Formula	Space group	System	Functional	Remark	Result
Ti2CrCN2	Immm	(001) surface, 13.3 Å film	DFT-HSE06	-	density of states within about 0.2 eV of the Fermi level 0.171 states/eV per atom; spin polarisation near the Fermi level -24.30 %; largest spin moment on one atom 2.467 μB
NiHfAs2	Pnma	(001) facet, film thickness 6.5 Å	DFT-HSE06	-	density of states within about 0.2 eV of the Fermi level 0.419 states/eV per atom
CmO2	Fm-3m	(110) facet, film thickness 9.5 Å	PBEsol+SOC	doubtful	density of states within about 0.2 eV of the Fermi level 0.789 states/eV per atom
Zr6Ga2Al	P-62m	-	HSEsol	-	density of states within about 0.2 eV of the Fermi level 0.806 states/eV per atom